DFT results

[DFT (PBE)] NaLiGe2Ta2O10 [C2] (remark: doubtful: it includes the strain energy of another functional's geometry): ΔE_mix vs. C2/c NaGeTaO5 and C2/c LiGeTaO5 = 19.95 meV/atom